Calculated properties

| formula | system | method | remark | result |
|---|---|---|---|---|
| isolated slab with 5 metal-atom layers built from bulk P21/c HfO2 in the (111) orientation | 6 H2O adsorbed on each surface per 49 Å² cell | r²SCAN+rVV10 | not checked against measurements | surface relaxation of the metal-layer spacing d_1,2 compared with the bulk crystal (first layer outermost, mean of both surfaces) 0.1 %; surface relaxation of the metal-layer spacing d_2,3 compared with the bulk crystal (first layer outermost, mean of both surfaces) 0.3 % |
| unsupported 8-cation-layer (001) slab cleaved from ferroelectric o-ZrO2 (Pca21) | spontaneous polarization along c, (1×2) supercell, 1 O²⁻/53 Å² shifted from the − face to the + face | r²SCAN+rVV10 | not checked against measurements | percent change in the distance between cation planes 1 and 2 with respect to the bulk (counting from the positively polarized surface) 0.5 %; percent change in the distance between cation planes 2 and 3 with respect to the bulk (counting from the positively polarized surface) -0.8 %; percent change in the distance between cation planes 3 and 4 with respect to the bulk (counting from the positively polarized surface) -1.1 %; percent change in the distance between cation planes 4 and 5 with respect to the bulk (counting from the positively polarized surface) -0.2 %; percent change in the distance between cation planes 5 and 6 with respect to the bulk (counting from the positively polarized surface) -0.2 %; percent change in the distance between cation planes 6 and 7 with respect to the bulk (counting from the positively polarized surface) 0.6 % |
| isolated slab with 3 metal-atom layers built from bulk P21/c Hf0.5Zr0.5O2 in the (-101) orientation | layered order with Hf and Zr each on every other plane, no surface passivation | r²SCAN+rVV10 | this method missed its lab check; the film left that phase as it relaxed, and what it became depends on the search | surface relaxation of the metal-layer spacing d_1,2 compared with the bulk crystal (first layer outermost, mean of both surfaces) -15.2 % |
| c-CeO2(111) (fluorite, Fm-3m, free-standing slab, 5 cation layers) | 5 H2O adsorbed on each surface per 51 Å² cell | r²SCAN+rVV10 | not checked against measurements | surface relaxation of the metal-layer spacing d_1,2 compared with the bulk crystal (first layer outermost, mean of both surfaces) -0.3 %; surface relaxation of the metal-layer spacing d_2,3 compared with the bulk crystal (first layer outermost, mean of both surfaces) 0.0 % |
| free-standing α-Al2O3(10-10) slab (corundum, R-3c) with 8 cation layers | bare slab, Miller indices for a 4.8 × 4.8 × 13.0 Å cell | r²SCAN+rVV10 | this method missed its lab check | surface relaxation of the metal-layer spacing d_1,2 compared with the bulk crystal (first layer outermost, mean of both surfaces) -0.1 %; surface relaxation of the metal-layer spacing d_2,3 compared with the bulk crystal (first layer outermost, mean of both surfaces) 7.7 %; surface relaxation of the metal-layer spacing d_3,4 compared with the bulk crystal (first layer outermost, mean of both surfaces) -4.5 %; surface relaxation of the metal-layer spacing d_4,5 compared with the bulk crystal (first layer outermost, mean of both surfaces) 5.0 % |
| freestanding 10-cation-layer (010) slab cleaved from bulk C2/m β-Ga2O3 | indexing cell 12.2 Å × 3.0 Å × 5.8 Å, HCl uptake of 3 per 69 Å² per side | r²SCAN+rVV10 | not checked against measurements; sensitive to the arrangement of H | relative change in interlayer spacing from the bulk value for cation layers 1 and 2 (layer 1 at the face with the higher vacuum level) 3.2 %; relative change in interlayer spacing from the bulk value for cation layers 2 and 3 (layer 1 at the face with the higher vacuum level) -1.7 %; relative change in interlayer spacing from the bulk value for cation layers 3 and 4 (layer 1 at the face with the higher vacuum level) 1.5 %; relative change in interlayer spacing from the bulk value for cation layers 4 and 5 (layer 1 at the face with the higher vacuum level) -1.0 %; relative change in interlayer spacing from the bulk value for cation layers 5 and 6 (layer 1 at the face with the higher vacuum level) 0.3 %; relative change in interlayer spacing from the bulk value for cation layers 6 and 7 (layer 1 at the face with the higher vacuum level) -0.4 % |
| isolated TiO2(001) slab of 6 cation layers cleaved from bulk anatase (I41/amd) | (2×2) cell, 6 H2O(ads)/57 Å² on each side | r²SCAN+rVV10 | not checked against measurements; some molecules are loosely bound and turn easily; sensitive to the arrangement of H | relative change in interlayer spacing from the bulk value for cation layers 1 and 2 (layer 1 at the face with the higher vacuum level) 0.0 %; relative change in interlayer spacing from the bulk value for cation layers 2 and 3 (layer 1 at the face with the higher vacuum level) -0.2 %; relative change in interlayer spacing from the bulk value for cation layers 3 and 4 (layer 1 at the face with the higher vacuum level) 0.0 %; relative change in interlayer spacing from the bulk value for cation layers 4 and 5 (layer 1 at the face with the higher vacuum level) -0.3 %; relative change in interlayer spacing from the bulk value for cation layers 5 and 6 (layer 1 at the face with the higher vacuum level) -0.5 % |
| isolated ZnO(110) slab of 12 cation planes built from the B1 (Fm-3m) phase | pristine surface | r²SCAN+rVV10 | this method missed its lab check | surface relaxation of the metal-layer spacing d_1,2 compared with the bulk crystal (first layer outermost, mean of both surfaces) -14.3 %; surface relaxation of the metal-layer spacing d_2,3 compared with the bulk crystal (first layer outermost, mean of both surfaces) 8.8 %; surface relaxation of the metal-layer spacing d_3,4 compared with the bulk crystal (first layer outermost, mean of both surfaces) -3.7 %; surface relaxation of the metal-layer spacing d_4,5 compared with the bulk crystal (first layer outermost, mean of both surfaces) 2.0 %; surface relaxation of the metal-layer spacing d_5,6 compared with the bulk crystal (first layer outermost, mean of both surfaces) -1.0 %; surface relaxation of the metal-layer spacing d_6,7 compared with the bulk crystal (first layer outermost, mean of both surfaces) 0.9 % |
| a free-standing (110) film of 16 cation layers cut from rock salt (Fm-3m) AlN | bare | r²SCAN+rVV10 | this method missed its lab check | surface relaxation of the metal-layer spacing d_1,2 compared with the bulk crystal (first layer outermost, mean of both surfaces) -15.6 %; surface relaxation of the metal-layer spacing d_2,3 compared with the bulk crystal (first layer outermost, mean of both surfaces) 9.0 %; surface relaxation of the metal-layer spacing d_3,4 compared with the bulk crystal (first layer outermost, mean of both surfaces) -3.5 %; surface relaxation of the metal-layer spacing d_4,5 compared with the bulk crystal (first layer outermost, mean of both surfaces) 1.7 %; surface relaxation of the metal-layer spacing d_5,6 compared with the bulk crystal (first layer outermost, mean of both surfaces) -0.7 %; surface relaxation of the metal-layer spacing d_6,7 compared with the bulk crystal (first layer outermost, mean of both surfaces) 0.4 % |
| free-standing rutile (P42/mnm) SnO2(101) slab with 6 cation layers | under +2% biaxial strain, clean surfaces | r²SCAN+rVV10 | this method missed its lab check | surface relaxation of the metal-layer spacing d_1,2 compared with the bulk crystal (first layer outermost, mean of both surfaces) -1.9 %; surface relaxation of the metal-layer spacing d_2,3 compared with the bulk crystal (first layer outermost, mean of both surfaces) 0.5 %; surface relaxation of the metal-layer spacing d_3,4 compared with the bulk crystal (first layer outermost, mean of both surfaces) -0.2 % |